First-principles data

[r²SCAN] InSnSeBr (space group No. 129): electron DOS mass = 0.85 mₑ, minimum directional electron effective mass = 0.14 mₑ, electron effective mass in the heaviest direction = 3.03 mₑ, CB to CB+1 separation ΔE at the CBM k-point = 0.85 eV, hole DOS mass = 1.58 mₑ, hole effective mass in the lightest direction = 0.48 mₑ
[r²SCAN] ZrCuSi (space group Pnma): volume-normalized absorption cross-section of a small spherical particle in water, averaged over λ = 700–1350 nm = 5.7 μm² per μm³, volume-normalized absorption cross-section of a small spherical particle in water, averaged over λ = 400–700 nm = 13.0 μm² per μm³
[r²SCAN] NaCu3Te2 (space group No. 166): minimum direct band gap in r2SCAN (starting point of the model) = 0.62 eV
[GGA-PBEsol] ordered Ba1.5Sr0.5Pd (space group No. 164): formation energy from the elements = -0.39 eV per atom